DFT results

crystal & symmetry & theory & volume [Å³/atom] \\
\hline
AuGaHf & P$\bar{6}$m2, No. 187 & MACE-MPA-0 (machine-learned potential) & 18.3 \\